O interstitial in an amorphous In-Ga mixed oxide (In:Ga = 3:1 by moles of metal) was studied in r2SCAN meta-GGA (remark: a learned potential made the glass; not checked against measurements, and a related check on crystals missed), where its std. dev. of the charge-state transition level ε(0/-2) over sites equals 0.14 eV and its standard deviation of ε(0/-2) − E_VBM across sites equals 0.12 eV.
an O vacancy holding one H in amorphous In-Ga oxide (In:Ga = 2:1) was studied in HISS (remark: a learned potential made the glass; not checked against measurements; leaves out sites that trap nothing; some of its traps are shallow in r2SCAN, and may ionise in a larger cell), where its std. dev. of the charge-state transition level ε(+1/-1) over sites equals 0.30 eV and its transition energy E(+1/-1), standard deviation over sites, after any downhill jump in each charge state equals 0.30 eV.